Simulation summary

Fe2Pd6Cu in Fmmm, (010) surface plane, 10.9 Å slab by optB88-vdW (remark: doubtful: it includes the strain energy of another functional's geometry) → surface energy 1.61 J/m2
ScCu2O4 in I41/a, neutral He interstitial defect, 28 atoms/cell by r2SCAN meta-GGA → largest shift of a host atom 0.333 Å
In3Ga2As2Sb3 in R3m, (11-20) surface, 6.6 Å film by HSE06 hybrid DFT (remark: doubtful: it includes the strain energy of another functional's geometry) → surface energy 0.51 J/m2
BaSbGaS4 in P21/m, Se substitutional on S (site 1 of 3), sublattice concentration 1/16 by HSE06 hybrid DFT → computed widest gap near the Fermi level 2.748 eV, computed gap between filled and empty levels 2.748 eV
BaYb2NiO5 in Immm, (100) surface, 7.4 Å film by optPBE-vdW (remark: doubtful: it includes the strain energy of another functional's geometry) → surface energy 1.22 J/m2
SrMgAg5 in I-4m2 by MACE-MPA-0 (machine-learned potential) → energy of formation -0.24 eV/atom
PtPd2Te3Se3, neutral Pd antisite on the Te site in a sheet, 36 atoms/cell by HSE06 hybrid DFT → height between the outermost atoms 2.775 Å, mean outward shift of the defect site's first shell of neighbours 0.009 Å, largest shift of a host atom 0.113 Å
ZrRhAl2 in P4/mmm by r2SCAN meta-GGA → lattice constant a 3.015 Å, lattice constant c 7.076 Å
GaAl5 in P-6m2, Sn substitutional on Ga, sublattice concentration 1/4 by DFT-LDA → density of states within about 0.4 eV of the Fermi level 0.405 states/eV per atom
Ta8PdPt in P-1 by r2SCAN meta-GGA → bulk modulus 217 GPa
InSb2AlAs4 in I-4 by r2SCAN meta-GGA → density of states within about 0.4 eV of the Fermi level 0.391 states/eV per atom
Hf4ZnInC2 in P-6m2, Ge substitutional on In, sublattice concentration 1/4 by r²SCAN+SOC → density of states within about 0.4 eV of the Fermi level 0.419 states/eV per atom
Ti3MoCu2 in P4/mmm, (110) surface plane, 4.4 Å slab by DFT (PBEsol) → work function 4.39 eV
CdZnS2 in Pmc21 by PET-OMat-S (machine-learned potential) → volume 23.0 Å³/atom
Pb3Zr2TiO9 in P3m1, neutral Li interstitial defect, 30 atoms/cell by SOGGA (remark: doubtful) → net spin moment of the cell 0.099 μB, largest spin moment on one atom 0.054 μB
Pd5Au2Cu in I4/mmm, Pt substitutional on Au, x_Pt = 25% by r2SCAN meta-GGA (remark: doubtful: the k-mesh, or the interpolation on it, may be too coarse) → density of states within about 0.4 eV of the Fermi level 1.024 states/eV per atom